First-principles data

| crystal | space group | case | functional | result |
|---|---|---|---|---|
| I₆In₂RbY | R3, rhombohedral | Va_In× center (site 2 of 2), 30-atom supercell, elemental reference states | PET-OMat-S (machine-learned potential) | formation energy 0.68 eV |
| IrO₆Sr₄ | R-3c, rhombohedral | Cd_Ir center, 1 out of 4 | PBEsol | net magnetic moment of the simulation cell (spin only) 5 μ_B; largest atomic spin magnetic moment 0.769 μ_B |
| Pd₄Si | P4/nbm, tetragonal | (100) facet, 11.0 Å thick | HSE06 | density of states within about 0.2 eV of the Fermi energy 0.291 states/eV per atom |
| AgCuLaY | P4mm, tetragonal | (110) facet, 5.0 Å thick | PBEsol | work function φ 2.91 eV |